Calculations on the band of the Mo-Cl stretch of Cl bonded to Mo (one mode per cell) at the reacting site after the step O-MoCl3(OH)* + H2O → O-MoCl2(OH)2* + HCl (earlier: MoCl5 binds at O-H and loses Cl as HCl, then H2O replaces the grafted group's Cl with OH, releasing HCl) on OH-terminated α-cristobalite SiO2(101) with 4.9 single Si-OH groups per nm² (A_cell = 1.6 nm²) with DFT-PBEsol (remark: such values missed their lab check in r2SCAN+rVV10; the product may have lower forms) yield a harmonic wavenumber of 407 cm-1.